Computed values

With ωB97X-D3(BJ), we obtain for the transition state of the gas-phase protolysis NbH3Cp2 + CH3OH → NbH2(CH3O)Cp2 + H2 (singlet path) a distance between the Nb and H atoms of the bond being broken of 2.17 Å, a Mayer bond order of the scissile niobium–hydrogen bond of 0.37, a distance between the H and O atoms of the bond being broken of 1.37 Å, a Mayer bond order of the scissile hydrogen–oxygen bond of 0.23, a forming Nb–O bond length of 2.32 Å and a Mayer bond order of the developing niobium–oxygen bond of 0.46.